DFT results

C1 Hf2 N2 Zr1 (I4/mmm), neutral V_{C}, 30-atom cell / PBEsol / density of states within about 0.4 eV of the Fermi level 0.296 states/eV per atom
Cr2AgTe4 (I41/amd), Li substituting for Ag, 1 in 4 / PBE / density of states within about 0.4 eV of the Fermi level 0.319 states/eV per atom / spin polarisation near the Fermi level 34.44 % / net spin moment of the cell 22.09 μB / largest spin moment on one atom 3.425 μB
Co2 Ni1 Si6 (P-3m1), Al_{Co}, 25% Al / PW91 / density of states within about 0.4 eV of the Fermi level 0.247 states/eV per atom
Ni1 Pd1 Si2 (Pmn2_1), neutral V_{Ni}, 32-atom cell / r2SCAN / density of states within about 0.4 eV of the Fermi level 0.282 states/eV per atom
ZrMoS3Te (P3m1), Hf substituting for Zr, 1 in 4 / PBE+D3(BJ) (remark: doubtful) / density of states within about 0.4 eV of the Fermi level 0.452 states/eV per atom
HfTiRuN3 (P3m1) / PBE / density of states within about 0.4 eV of the Fermi level 0.368 states/eV per atom
B1 ScN / LDA (VWN) / density of states within about 0.4 eV of the Fermi level 0.040 states/eV per atom
TiHfNbC3 (P3m1) / PBE / density of states within about 0.4 eV of the Fermi level 0.259 states/eV per atom
S2 Se2 W1 Zr1 (P3m1), Cl_{S} (next to 3 Zr), 25% Cl / GFN1-xTB (tight binding) (remark: doubtful: it relaxed to a cell whose proportions differ from the given one's by over 8%) / density of states within about 0.4 eV of the Fermi level 0.416 states/eV per atom
C2 Nb1 Ti1 (P4/mmm), neutral Ti_{Nb}, 32-atom cell / vdW-DF2 / density of states within about 0.4 eV of the Fermi level 0.307 states/eV per atom
Br1 P1 Ti2 (P-6m2), Se_{Br}, under +2% of biaxial strain in the (0001) plane (on the ordered crystal's own axes), 11.1% Se / PBE / density of states within about 0.4 eV of the Fermi level 0.876 states/eV per atom
Nb1 O4 V1 (I4_1md) / r2SCAN / density of states within about 0.4 eV of the Fermi level 0.177 states/eV per atom / spin polarisation near the Fermi level 99.16 % / largest spin moment on one atom 1.467 μB
Ir1 O8 Ru2 W1 (Cmmm), neutral V_{O} (next to 1 Ir and 2 Ru), 24-atom cell / PBE / density of states within about 0.4 eV of the Fermi level 0.552 states/eV per atom
Zr3TiC4 (Pm-3m), Cl substituting for C (next to 6 Zr), 1 in 16 / LDA / density of states within about 0.4 eV of the Fermi level 0.233 states/eV per atom
C1 Ge1 Si2 (R3m), neutral V_{Ge} (site 1 of 2), 32-atom cell / LDA / density of states within about 0.4 eV of the Fermi level 0.199 states/eV per atom
Nb1 Ru2 Si2 Sr1 (P4mm), Bi_{Si} (site 2 of 2), 25% Bi / PW91 / density of states within about 0.4 eV of the Fermi level 0.594 states/eV per atom
Al1 As1 Ga1 N1 (Pmm2), C_{N}, 12.5% C / AM05 / density of states within about 0.4 eV of the Fermi level 0.177 states/eV per atom
Be1 Cu3 O4 (P3m1), N_{O} (site 1 of 4), 25% N / PBE+U / density of states within about 0.4 eV of the Fermi level 0.554 states/eV per atom
Ge3 Pb1 Si2 (P1) / revTPSS / density of states within about 0.4 eV of the Fermi level 0.092 states/eV per atom
InGa2SbAs2 (P3m1), neutral H interstitial, 24-atom cell / PBEsol / density of states within about 0.4 eV of the Fermi level 0.120 states/eV per atom
ordered Ta0.5Nb0.5C (P-6), N_{C} (next to 3 Nb and 2 Ta), 5.56% N / r2SCAN (remark: doubtful: the cells may differ in a second way, such as a distortion that only some of them made, so their differences needn't come from the stated change) / density of states within about 0.4 eV of the Fermi level 0.425 states/eV per atom
Fe1 Li2 Mn1 O4 (Pmm2), Mg_{Li} (site 2 of 2), 25% Mg / LDA / density of states within about 0.4 eV of the Fermi level 0.448 states/eV per atom / spin polarisation near the Fermi level -45.01 % / net spin moment of the cell 14.6 μB / largest spin moment on one atom 3.629 μB
Ga3 Hf5 (P6_3/mcm), neutral V_{Hf} (8-fold site), 32-atom cell / PBEsol (remark: doubtful: the average over energy may be far from the value at the Fermi level itself, and can even change the other way) / density of states within about 0.4 eV of the Fermi level 0.778 states/eV per atom
H4 Li4 Rh1 (I4/m), neutral V_{Rh}, 36-atom cell / AM05 / density of states within about 0.4 eV of the Fermi level 0.123 states/eV per atom